Simulation summary

With r²SCAN+rVV10, we obtain for In6Al2P7As (space group P3m1) (same cell size and shape as Ga6Al2P7As) an orientationally averaged effective hole mass (harmonic average) of 0.357 m0.

With PBEsol, we obtain for Zn2HfGeO6 (space group R3) an orientationally averaged effective hole mass (harmonic average) of 3.511 m0.

With LDA, we obtain for NaCl-type RbBr (at p = 3 GPa) an orientationally averaged effective hole mass (harmonic average) of 1.051 m0.

With PBEsol, we obtain for InGa5N6 (space group Cm) (uniaxial strain ∥ [001]: +3%) an orientationally averaged effective hole mass (harmonic average) of 0.362 m0, an E_strain of 10.04 meV atom⁻¹ and a σ (uniaxial, tension positive) of 9.102 GPa.

Calculations on SiGeSeS3 (space group P1) with GLLB-SC (remark: doubtful) yield an orientationally averaged effective hole mass (harmonic average) of 1.330 m0.

With PBEsol, we obtain for ordered Ga0.2Al0.8As (space group R3m) an orientationally averaged effective hole mass (harmonic average) of 0.193 m0.

With WC, we obtain for Cs2RbI3 (space group I4/mmm) an orientationally averaged effective hole mass (harmonic average) of 1.188 m0.

With PBEsol, we obtain for Ti2PtNiGe2 (space group P-4m2) an orientationally averaged effective hole mass (harmonic average) of 0.734 m0.

With PBEsol, we obtain for ordered Zr0.25Hf0.75O2 (space group C222) (+1% equibiaxial strain in (010)) (remark: doubtful) an orientationally averaged effective hole mass (harmonic average) of 1.706 m0.

With PBE, we obtain for SnCO4 (space group C2/m) (remark: doubtful) an orientationally averaged effective hole mass (harmonic average) of 2.202 m0.

Calculations on HfZrO4 (space group P-4m2) (+3.38% shear strain between [110] and [001]) with AM05 (remark: doubtful) yield an orientationally averaged effective hole mass (harmonic average) of 1.221 m0.

In the lab, unstrained SiC (6H, P63mc) shows a hole mass of 1 m_e. Calculations on 6H-SiC (space group P6_3mc) (+1.2% equibiaxial strain in (11-20)) with PBEsol yield an orientationally averaged effective hole mass (harmonic average) of 0.663 m0, an E_strain of 5.018 meV atom⁻¹ and a mean in-plane stress σ_∥ (positive = tensile) of 6.377 GPa.

With PBE, we obtain for Ga2Al2GeO8 (space group C2/m) (+2.4% uniaxial strain along [001]) (remark: doubtful) an orientationally averaged effective hole mass (harmonic average) of 3.572 m0.

Calculations on HfGeO4 (space group Cmmm) with PBE yield an orientationally averaged effective hole mass (harmonic average) of 1.795 m0.

With r2SCAN, we obtain for Sc3V3N8 (space group P-6) (remark: doubtful) an orientationally averaged effective hole mass (harmonic average) of 1.246 m0.

With PBE, we obtain for In2GaAl2P5 (space group Cm) (-3% (001) biaxial strain, out-of-plane dimension fixed) an orientationally averaged effective hole mass (harmonic average) of 0.269 m0, an E_strain of 23.23 meV atom⁻¹ and a mean in-plane stress σ_∥ (positive = tensile) of -5.728 GPa.

Calculations on NaAg7O4 (space group R-3m) with PBEsol yield an orientationally averaged effective hole mass (harmonic average) of 0.535 m0.

Calculations on Ga6AlP2As5 (space group R3m) (uniaxial strain ∥ [0001]: +2%) with LDA yield an orientationally averaged effective hole mass (harmonic average) of 0.113 m0.

With PBE+D3, we obtain for Sn3SSe5 (space group R3) (+1.5% equibiaxial strain in (0001)) an orientationally averaged effective hole mass (harmonic average) of 0.525 m0, an E_strain of 4.017 meV atom⁻¹ and a mean in-plane stress σ_∥ (positive = tensile) of 1.537 GPa.

Calculations on ordered W0.25Mo0.75S2 (space group P-6m2) (uniaxial strain ∥ [11-20]: +1.5%) with r2SCAN yield an orientationally averaged effective hole mass (harmonic average) of 0.663 m0.

Calculations on Ba2LaNbO6 (space group C2/m) (-3.6% equibiaxial strain in (001)) with PBEsol yield an orientationally averaged effective hole mass (harmonic average) of 1.997 m0, an E_strain of 22.74 meV atom⁻¹ and a mean in-plane stress σ_∥ (positive = tensile) of -6.571 GPa.

Calculations on Cs2TlBiF6 (space group Fm-3m) with PBEsol yield an orientationally averaged effective hole mass (harmonic average) of 0.369 m0.

Calculations on TlAg2PS4 (space group I-42m) with LAK yield an orientationally averaged effective hole mass (harmonic average) of 0.529 m0.

With LDA, we obtain for Cs2Zn3N2S (space group P6/mmm) an orientationally averaged effective hole mass (harmonic average) of 0.905 m0.